Simulation summary

tetragonal barium metatitanate by RPA@r2SCAN → E − E(Amm2) 4.07 meV per atom